DFT results

Co2Cu in C2/m by DFT-LDA -> DOS near EF (about ±0.2 eV) 0.895 states/eV per atom, DOS spin polarization near EF -54.12 %, largest single-site spin moment (m_max) 1.400 μ_B
Co, (001) film, about 12 Å thick by PW91 -> DOS near EF (about ±0.2 eV) 1.246 states/eV per atom, DOS spin polarization near EF -75.83 %, largest single-site spin moment (m_max) 1.814 μ_B
vulcanite (CuTe) in Pmmn, no. 59 by PBE+D3(BJ) -> DOS near EF (about ±0.2 eV) 0.351 states/eV per atom, mean Fermi speed 7.008 10⁵ m/s
Ni, (11-20)-oriented slab, approximately 8 Å thick by DFT-LDA -> DOS near EF (about ±0.2 eV) 1.905 states/eV per atom, DOS spin polarization near EF -83.21 %, largest single-site spin moment (m_max) 0.779 μ_B
orthorhombic ordered W0.5Mo0.5O2 in Cmmm, no. 65 by DFT (PBEsol) -> DOS near EF (about ±0.2 eV) 0.286 states/eV per atom
(100) tetragonal LaRhGe3 surface in I4mm, no. 107, thickness t = 8.8 Å by LDA+SOC -> DOS near EF (about ±0.2 eV) 0.495 states/eV per atom
MoC, (10-10)-oriented slab, thickness of about 8 Å, with substitution of the outermost C by P by DFT (PBE) -> DOS near EF (about ±0.2 eV) 0.662 states/eV per atom
(110) tetragonal VTaC2 surface in P4/mmm, no. 123, thickness t = 10.8 Å by DFT (PBEsol) -> DOS near EF (about ±0.2 eV) 0.529 states/eV per atom
Ti3NbCN3 in R3m, (11-20) surface, 6.0 Å film by r2SCAN meta-GGA -> DOS near EF (about ±0.2 eV) 0.460 states/eV per atom
(001) tetragonal WGe2 surface in I4/mmm, no. 139, thickness t = 8.2 Å by DFT (PBEsol) -> DOS near EF (about ±0.2 eV) 0.656 states/eV per atom
trigonal CoPdNi in P3m1, no. 156 by vdW-DF2 -> DOS near EF (about ±0.2 eV) 1.165 states/eV per atom, mean Fermi speed 3.086 10⁵ m/s, DOS spin polarization near EF -73.54 %, largest single-site spin moment (m_max) 1.795 μ_B
rhombohedral TiSeTe in R3m, no. 160 by PBE+D3(BJ) -> DOS near EF (about ±0.2 eV) 0.536 states/eV per atom, mean Fermi speed 1.878 10⁵ m/s
trigonal BGaAlSb3 in P3m1, no. 156 by DFT (PBEsol) -> DOS near EF (about ±0.2 eV) 0.043 states/eV per atom
TaC, (110)-oriented slab, approximately 8 Å thick by optB86b-vdW (remark: doubtful) -> DOS near EF (about ±0.2 eV) 0.447 states/eV per atom
CsCl-type SiRu in Pm-3m, (110) surface, 8.2 Å film by RPBE -> DOS near EF (about ±0.2 eV) 0.434 states/eV per atom
(110) CsCl-type CoSi surface, thickness t = 7.8 Å by DFT (PBEsol) -> DOS near EF (about ±0.2 eV) 0.678 states/eV per atom, DOS spin polarization near EF 1.62 %, largest single-site spin moment (m_max) 0.255 μ_B
(100) tetragonal Ca3Hg2 surface in P4/mbm, no. 127, thickness t = 16.7 Å by DFT (PBE) -> DOS near EF (about ±0.2 eV) 0.711 states/eV per atom
(010) orthorhombic TiNbSi4 surface in Amm2, no. 38, thickness t = 3.5 Å by DFT (PBE) -> DOS near EF (about ±0.2 eV) 0.934 states/eV per atom
(110) CsCl-type ScAl surface, thickness t = 7.1 Å by RPBE -> DOS near EF (about ±0.2 eV) 1.025 states/eV per atom
TiSi2, (001)-oriented slab, approximately 7 Å thick by DFT (PBE) -> DOS near EF (about ±0.2 eV) 0.453 states/eV per atom
fluorite-type CoSi2 in Fm-3m by DFT (PBE) -> DOS near EF (about ±0.2 eV) 0.351 states/eV per atom, mean Fermi speed 7.341 10⁵ m/s
(111) fluorite-type NiSi2 surface, thickness t = 15.6 Å by DFT-LDA -> DOS near EF (about ±0.2 eV) 0.321 states/eV per atom
trigonal VS2 in P-3m1, no. 164, isolated sheet, layer number N = 1 by DFT-LDA -> DOS near EF (about ±0.2 eV) 0.763 states/eV per atom
(10-10) trigonal Sc2VN3 surface in P-3m1, no. 164, thickness t = 10.5 Å by DFT-LDA -> DOS near EF (about ±0.2 eV) 0.394 states/eV per atom
(100) beta-Sn surface, thickness t = 14.8 Å by DFT-LDA (remark: doubtful: the k-mesh, or the interpolation on it, may be too coarse) -> DOS near EF (about ±0.2 eV) 0.573 states/eV per atom
CoAgAl2, (110)-oriented slab, ≈8-Å-thick layer with the outermost Al substituted by In, indices in the ordered crystal's lattice basis by DFT (PBEsol) (remark: doubtful) -> DOS near EF (about ±0.2 eV) 0.499 states/eV per atom
(0001) trigonal Ni2In3 surface in P-3m1, no. 164, thickness t = 5.3 Å by DFT (PBEsol) -> DOS near EF (about ±0.2 eV) 0.623 states/eV per atom
(111) cubic TiH2 surface, thickness t = 23.0 Å by r2SCAN meta-GGA -> DOS near EF (about ±0.2 eV) 0.602 states/eV per atom
(001) monoclinic NiCu4 surface in C2/m, no. 12, thickness t = 16.3 Å by r2SCAN+rVV10 -> DOS near EF (about ±0.2 eV) 0.453 states/eV per atom
(010) monoclinic TiPdSi2 surface in P2_1/m, no. 11, thickness t = 7.0 Å by PBE+rVV10L -> DOS near EF (about ±0.2 eV) 0.615 states/eV per atom
2H-NbSe2, isolated sheet, 3-layer by r2SCAN+D3(BJ) -> DOS near EF (about ±0.2 eV) 0.894 states/eV per atom
(001) orthorhombic IrGe surface in Pnma, no. 62, thickness t = 12.5 Å by r2SCAN meta-GGA (remark: doubtful: the average over energy may be far from the value at the Fermi level itself, and can even change the other way) -> DOS near EF (about ±0.2 eV) 0.375 states/eV per atom